DFT results

crystal, symmetry, functional, modulus of rigidity (G) [GPa], E-modulus [GPa]
LuPtAs, F-43m, DFT-r2SCAN, 41, 111
CsCl-type MgAu, -, DFT-PBE, 30, 81
RaLu2O4, Fd-3m, r²SCAN+rVV10, 31, 85.5
BCl3, P63/m, r²SCAN+rVV10, 5, 13
BiScSe3, P2/m, r²SCAN+rVV10, 21, 52
MnO2, Fd-3m, r²SCAN+U, 75, 185
SrZnSn, P63/mmc, r²SCAN+rVV10, 36, 85
ScRuRhSb, P4/nmm, DFT-r2SCAN, 67, 180
Sm2Ni3Ge, R-3m, DFT-PBE, 39.8, 106
BeTaN2, P63mc, DFT-r2SCAN, 138, 352
LiEuSb, P-6m2, r²SCAN+rVV10, 28.4, 68
AuIn, Cmcm, DFT-r2SCAN, 18, 50
Ba3(BO3)As, P63/mmc, r²SCAN+rVV10, 31, 77
Mn2NiP6, Pnnm, DFT-PBE, 123, 294
Zr2MnIrSi2, Pmc21, DFT-r2SCAN, 101.4, 253
CdCl2-type NiCl2, R-3m, r²SCAN+rVV10, 18, 46